We ran PBEsol on SrAl2O4 (space group Ama2) and found that its formation energy from the elements is -3.03 eV per atom. Experiment gives SrAl2O4 (P21) a formation enthalpy of -2340.5 kJ/mol (298 K).